First-principles data

DFT-r2SCAN gives tetragonal VTaO4 (I41md) a largest local spin magnetic moment μ_spin of 1.622 μB.